Computed values

Ca3Hg2As4 (space group C2/m), on the lattice of Ca3Zn2As4 | DFT (PBEsol) | elastic Debye temperature: 264.1 K